Calculated properties

| formula | case | functional | remark | result |
|---|---|---|---|---|
| amorphous InGaZnO₄ | O atom (of a hydroxyl; neighbours Ga at 2.11 Å (which has 5 O), Zn at 2.11 Å (6 O), In at 2.19 Å (5 O); H at 0.969 Å; 0.97 Å from the defect) at interstitial H (charge +1; as a hydroxyl; nearest metals Ga at 2.6 Å, In at 2.6 Å, Zn at 2.6 Å, Zn at 2.9 Å and Ga at 3.2 Å), broadening = 1 eV, energy calibrated to expt. ZnO peak | r2SCAN with half a core hole | not checked against measurements; a learned potential made the glass; includes a lasting rearrangement of the glass | O K-edge absorption cross section at the 1st of 2 peaks 1.43 Mb; O K-edge absorption cross section at the 2nd of 2 peaks 0.93 Mb |
| amorphous Ga2O3 | O atom (neighbours Ga at 1.84 Å (which has 4 O), Ga at 1.95 Å (5 O), Ga at 1.99 Å (6 O)), defect-free, quenched sample 1, 1 eV broadening, energy scale calibrated to ZnO's measured peak | r2SCAN with a full core hole | not checked against measurements; a learned potential made the glass | O K-edge absorption cross section at the 1st of 2 peaks 1.16 Mb; O K-edge absorption cross section at the 2nd of 2 peaks 1.03 Mb |
| amorphous In-Zn-O with In:Zn = 1:1 | O atom (neighbours Zn at 1.93 Å (which has 4 O), Zn at 1.96 Å (4 O), Zn at 2.01 Å (4 O), In at 2.22 Å (6 O)), pristine structure from quench run 3, 1 eV line broadening, absolute energy scale set by the measured peak of ZnO | r2SCAN with a full core hole | not checked against measurements; a learned potential made the glass | O K-edge absorption cross section at the 1st of 2 peaks 0.92 Mb; O K-edge absorption cross section at the 2nd of 2 peaks 1.03 Mb |
| amorphous In-Ga-Zn-O (In:Ga:Zn = 1:3:6) | O atom (neighbours Ga at 1.85 Å (which has 4 O), Zn at 1.93 Å (4 O), Zn at 1.99 Å (4 O), Zn at 2.13 Å (4 O)), pristine structure from quench run 4, 1 eV line broadening, absolute energy scale set by the measured peak of ZnO | r2SCAN with a full core hole | not checked against measurements; a learned potential made the glass | O K-edge absorption cross section at the 1st of 2 peaks 1.41 Mb; O K-edge absorption cross section at the 2nd of 2 peaks 1.05 Mb |
| amorphous In-Ga-Zn-O (In:Ga:Zn = 10:1:1) | O atom (neighbours Zn at 1.94 Å (which has 4 O), Ga at 1.99 Å (5 O), In at 2.19 Å (6 O), In at 2.37 Å (6 O); 1.52 Å from the defect) at an O vacancy (charge +2; the missing O was bonded to 3 In and 1 Zn; nearest metals Zn at 2.1 Å, In at 2.2 Å, In at 2.3 Å, In at 2.3 Å and Ga at 3.4 Å), broadening = 1 eV, energy calibrated to expt. ZnO peak | r2SCAN with half a core hole | not checked against measurements; a learned potential made the glass | O K-edge absorption cross section at the 1st of 2 peaks 1.46 Mb; O K-edge absorption cross section at the 2nd of 2 peaks 0.81 Mb |
| amorphous In-Ga-Zn oxide (In:Ga:Zn = 1:2:1) | O atom (neighbours Ga at 1.85 Å (which has 4 O), Ga at 1.96 Å (5 O), Zn at 2.08 Å (5 O), In at 2.19 Å (5 O)), defect-free, quenched sample 2, 1 eV broadening, energy scale calibrated to ZnO's measured peak | r2SCAN with half a core hole | not checked against measurements; a learned potential made the glass | O K-edge absorption cross section at the 1st of 3 peaks 1.06 Mb; O K-edge absorption cross section at the 2nd of 3 peaks 0.99 Mb; O K-edge absorption cross section at the 3rd of 3 peaks 0.90 Mb |
| amorphous In-Ga-Zn-O (In:Ga:Zn = 1:1:2) | O atom (neighbours Zn at 1.88 Å (which has 3 O), Zn at 2.09 Å (4 O), In at 2.13 Å (5 O), In at 2.26 Å (6 O); 2.23 Å from the defect) at an O vacancy (charge +2; the missing O was bonded to 1 Ga and 2 Zn; nearest metals Zn at 1.9 Å, Zn at 2.1 Å, Ga at 2.6 Å, Ga at 3.1 Å and Zn at 3.2 Å), broadening = 1 eV, energy calibrated to expt. ZnO peak | LAK with a full core hole on r2SCAN geometries | not checked against measurements; a learned potential made the glass | O K-edge absorption cross section at the 1st of 3 peaks 0.99 Mb; O K-edge absorption cross section at the 2nd of 3 peaks 0.52 Mb; O K-edge absorption cross section at the 3rd of 3 peaks 0.79 Mb |
| amorphous In-Ga-Zn-O (In:Ga:Zn = 2:1:2) | O atom (neighbours Zn at 1.98 Å (which has 4 O), In at 2.04 Å (4 O), In at 2.16 Å (5 O), Zn at 2.17 Å (5 O)), 1 eV broadening applied, energies calibrated with the experimental ZnO peak, for defect-free quenched realization 1 after reorganising to a lower-energy structure | LAK with a full core hole on r2SCAN geometries | not checked against measurements; a learned potential made the glass | O K-edge absorption cross section at the 1st of 3 peaks 0.80 Mb; O K-edge absorption cross section at the 2nd of 3 peaks 1.03 Mb; O K-edge absorption cross section at the 3rd of 3 peaks 0.51 Mb |
| amorphous In-Ga-Zn-O (In:Ga:Zn = 3:1:1) | O atom (neighbours Ga at 1.91 Å (which has 4 O), In at 2.16 Å (5 O), In at 2.18 Å (6 O), In at 2.33 Å (6 O); 2.5 Å from the defect) at an O vacancy (charge 0; the missing O was bonded to 3 In and 1 Ga; nearest metals In at 2.1 Å, In at 2.1 Å, Ga at 2.2 Å, In at 2.4 Å and In at 2.6 Å), broadening = 1 eV, energy calibrated to expt. ZnO peak | r2SCAN with a full core hole | not checked against measurements; a learned potential made the glass; it may ionize in a larger cell | O K-edge absorption cross section at the 1st of 4 peaks 1.03 Mb; O K-edge absorption cross section at the 2nd of 4 peaks 0.81 Mb; O K-edge absorption cross section at the 3rd of 4 peaks 0.67 Mb; O K-edge absorption cross section at the 4th of 4 peaks 0.37 Mb |
| amorphous In-Ga-Zn oxide (In:Ga:Zn = 5:1:6) | O atom (neighbours Zn at 1.91 Å (which has 4 O), Zn at 1.95 Å (4 O), Zn at 1.96 Å (5 O), Zn at 2.34 Å (5 O)), defect-free, quenched sample 1, 1 eV broadening, energy scale calibrated to ZnO's measured peak | r2SCAN with a full core hole | not checked against measurements; a learned potential made the glass | O K-edge absorption cross section at the 1st of 2 peaks 1.14 Mb; O K-edge absorption cross section at the 2nd of 2 peaks 0.49 Mb |
| amorphous In-Zn-O with In:Zn = 1:3 | mean spectrum of 32 random O atoms, free of defects, 1 eV spectral broadening, measured ZnO peak used as the energy calibration standard | LAK with a full core hole on r2SCAN geometries | not checked against measurements; a learned potential made the glass | maximum cross section σ_max of the sole O K-edge absorption peak 0.92 Mb |
| amorphous In-Ga-Zn-O (In:Ga:Zn = 3:1:2) | O atom (neighbours Ga at 1.81 Å (which has 4 O), Zn at 1.87 Å (4 O), In at 2.27 Å (6 O)), 1 eV broadening applied, energies calibrated with the experimental ZnO peak, for defect-free quenched realization 3 after reorganising to a lower-energy structure | LAK with a full core hole on r2SCAN geometries | not checked against measurements; a learned potential made the glass | O K-edge absorption cross section at the 1st of 2 peaks 0.90 Mb; O K-edge absorption cross section at the 2nd of 2 peaks 0.50 Mb |